DFT results

[MS-B86bl] Hf3TiS2Se6 in C2/m: calculated largest eigenvalue gap in the neighborhood of the Fermi level = 0.302 eV, calculated energy gap between occupied and unoccupied states = 0.302 eV
[r²SCAN+rVV10] AgPS in Pnma, (100) surface, 17.7 Å film (remark: doubtful: it includes the strain energy of another functional's geometry): γ_surf = 0.41 J m⁻²
[rVV10] PdTi2S6 in P-1: volume per atom = 19.8 Å^3/atom
[r²SCAN+rVV10] OsLiF6 in R-3, Cl dopant on a F site, with 16.7% chlorine: M_tot per cell = 3 μ_B, highest spin magnetic moment among all atomic sites = 2.225 μ_B
[HSE] Pt2B in Fddd, neutral H interstitial, 24-atom cell, B-rich (remark: doubtful: it includes the strain energy of another functional's geometry): defect formation energy = 0.48 eV
[MVS] MoTiC, film with its surfaces parallel to the (110) planes, with a thickness of about 8 Å: N(E) within ~0.2 eV of E_F = 0.615 states/eV per atom
[r²SCAN] In2MgSr3, film with its surfaces parallel to the (110) planes, with a thickness of about 9 Å: electron work function = 3.11 eV
[BEEF-vdW] GaCa4P in P4/mmm, neutral P self-interstitial, 24-atom host supercell, chemical potentials taken from the elemental phases (remark: doubtful: it includes the strain energy of another functional's geometry): defect formation energy = -1.60 eV
[r²SCAN] AlB2-type ZrB2, Na dopant on a Zr site, with 12.5% sodium: length of lattice vector a = 3.163 Å, lattice constant c = 3.576 Å, average of the 12 shortest interatomic distances from the doping site = 2.569 Å, ΔV/V (per-atom volumes) = 0.355 %
[DFT-LDA] GaInTe3 in P2_1/c (remark: doubtful: it includes the strain energy of another functional's geometry): formation energy = -0.25 eV per atom
[DD-RSH-CAM] AsSe2 in C2/m, S dopant on a Se site (site 3 of 4), substituted fraction x = 1/24: calculated largest eigenvalue gap in the neighborhood of the Fermi level = 0.867 eV, calculated energy gap between occupied and unoccupied states = 0.867 eV
[r²SCAN] AlGa6As4Sb3 in Cm, neutral Ga vacancy (site 6 of 6), 42-atom host supercell, chemical potentials taken from the elemental phases (remark: doubtful: it includes the strain energy of another functional's geometry): defect formation energy = 2.94 eV
[HSE03+SOC] AuCuSeS3 in P21/m, (001) surface, 22.9 Å film: calculated lowest direct bandgap = 1.526 eV
[r²SCAN+rVV10] ZnFe8 in I4/mmm, (110) facet, 11.9 Å thick film: electron work function = 4.86 eV
[vdW-DF-cx] Cs2MnCl6 in Fm-3m, neutral Cs vacancy, 36-atom cell: M_tot per cell = 13 μ_B, highest spin magnetic moment among all atomic sites = 2.769 μ_B
[BEEF-vdW] ZnRh2Mg2 in P4/mbm, (101) facet, 13.2 Å thick film (remark: doubtful: it includes the strain energy of another functional's geometry): γ_surf = 1.55 J m⁻²
[HSE] B11 AuTi in P4/nmm, (100) facet, 8.3 Å thick film: calculated energy band gap = 0.00 eV
[r²SCAN] ZnPdAgSi2 in C2: N(E) within ~0.4 eV of E_F = 0.261 states/eV per atom, VRH shear modulus G = 39.55 GPa, modulus of elasticity (Hill average) = 105.8 GPa, Voigt-Reuss-Hill Poisson ratio ν_VRH = 0.338, polycrystalline longitudinal elastic wave velocity v_l = 4.934 km s⁻¹, polycrystalline shear wave velocity = 2.444 km s⁻¹
[optB88-vdW] LuSbI6 in C2: CBM effective mass = 1.43 m_e
[r²SCAN] Ir13Ag2Ta12 in C2, two solute atoms far from each other: shortest Ag–Ag distance = 4.860 Å
[HSE] ZnCo3 in R-3m: calculated energy band gap = 0.00 eV
[r²SCAN] ordered SrAg2In1.5Al0.5 in P-4m2, neutral Sr vacancy, supercell size: 30 atoms: mean radial displacement of the defect's first coordination shell (positive outward) = -0.043 Å, maximum atomic displacement in the host lattice = 0.585 Å
[r²SCAN] WNb2Si2 in P4/mbm: formation energy = -0.53 eV per atom
[HSE] GaPt2Y in P6_3/mmc, (11-20) facet, 10.8 Å thick film: calculated energy band gap = 0.00 eV